First-principles data

crystal, space group, case, lab value, method, remark, result
Ir2RhSe8, P-1, -, -, PET-OMAD-S (machine-learned potential), -, Voigt–Reuss–Hill shear modulus 54.65 GPa; E_VRH 134.4 GPa; VRH Poisson's ratio 0.230; longitudinal sound speed in the polycrystalline material 4.196 km/s; S-wave velocity of the polycrystalline material 2.486 km/s; θ_D from the mean sound velocity 306.7 K
TiNb3S4Se4, "P3m1, no. 156", at 3 GPa, -, r²SCAN+D3(BJ), doubtful, magnetization M 0.2 μ_B/atom
TiPdNiGa, "F-43m, no. 216", -, -, WC, doubtful: it includes the strain energy of another functional's geometry, E_form -0.6 eV/atom
SiO2, P6322, -1.6% uniaxial strain along [11-20], "unstrained SiO2 (quartz, P3121): refractive index 1.553 (at 589.3 nm, 293 K)", DSH, -, strong-absorption onset (α = 10 μm⁻¹) 12.63 eV; R at 589 nm 2.297 %; optical constant n at 589 nm 1.357; extinction coefficient k at 589 nm 0.000; optical constant n at 193 nm 1.395; extinction coefficient k at 193 nm 0.000
CSe2 (carbon diselenide), "P4_2/mnm, no. 136", at 3 GPa, -, DFT (LDA), -, electron effective mass m* 0.68 mₑ
HfZr7N8O4, "Imm2, no. 44", -, -, SCAN, doubtful: it includes the strain energy of another functional's geometry, E_form -2.4 eV/atom
CaMgGe2P4, "I-4, no. 82", -, -, EV93, -, m_h* (harmonic average over directions) 0.457 mₑ
ordered Ag2In0.5Ga0.5, "Cmcm, no. 63", "-1.5% biaxial strain in the (100) plane, other dimensions held", -, DFT (PBEsol), -, calculated band gap E_g 0.0 eV